DFT results

Crystal; Space group; Case; Theory; Remark; Result
Al3PAs2; P3m1; Sn substituting for Al (site 2 of 6), 1 in 18; DFT (LDA); -; "calculated widest gap near the Fermi level 1.248 eV; calculated gap between filled and empty levels 0.000 eV"
rhombohedral In2GaAl2As5; R3m; (11-20) face, film 4.1 angstroms in thickness; DFT (r2SCAN); -; "mean distance to the nearest neighbour 2.452 Å; distance between the film's outermost nuclei 2.897 Å; shortest distance between two atoms 2.382 Å"
cubic ordered Cs0.75Rb0.25F; Pm-3m; neutral V_{F} defect (next to 4 Cs and 2 Rb), 32 atoms per supercell; DFT (r2SCAN); -; "net spin moment of the cell 1 μB; largest spin moment on one atom 0.022 μB"
hexagonal close-packed Ru; -; (10-10) face, film 7.0 angstroms in thickness; PET-OMat-S (machine-learned potential); -; surface energy 2.82 J/m2
Ga2AlAsSb2; P3m1; -; PET-OMat-S (machine-learned potential); -; "elastic constant C44 27.08 GPa; Poisson's ratio (Hill average) 0.247; Vickers hardness (empirical estimate) 4.506 GPa; longitudinal speed of sound in a polycrystal 4.307 km/s; transverse speed of sound in a polycrystal 2.497 km/s; elastic Debye temperature 271.6 K"
monoclinic YGaAlN3; Cm; -; DFT-PBE; -; volume 13.1 Å³/atom
orthorhombic LiGaSSe; Pmn2_1; As_{Se} defect, 25% As-doped; DFT (LDA); doubtful; "net spin moment of the cell 0.500 μB; largest spin moment on one atom 0.127 μB"
hexagonal ordered Sn0.5Si0.5C; P6_3mc; -; DFT-PBE; -; "lattice constant a 3.342 Å; lattice constant c 11.04 Å; density 5.311 g/cm³; mean distance to the nearest neighbour 1.966 Å; shortest distance between two atoms 1.868 Å"